When Rb₂PbO₃ (rubidium lead oxide) (Cmc2₁) (on the lattice of Cs2PbO3) is calculated with r2SCAN+rVV10+SOC, the theoretical energy gap is 1.71 eV.